Computed values

T2-Al2MgC2 in P-3m1, (11-20) surface plane by band alignment in G0W0 (on r2SCAN's bands) => E_vac − E_VBM at the G0W0 level 5.51 eV, EA (G0W0) 2.72 eV
triclinic Zn2Fe3 in P-1 by DFT-r2SCAN => net spin moment 1.56 μ_B/atom